DFT results

dried amorphous SiO2, with strained, exposed Si and 1.4 free OH per nm², reaction O-H* + PH3 → O-PH2* + H2, 1.45 nm² cell by r2SCAN+rVV10 (remark: one patch of a glass that a learned potential made; other bonds change too; the slab has a lower form) → Bader charge of the reacting O atom at the transition state -1.43 e, Bader charge of the reacting P atom at the transition state 1.56 e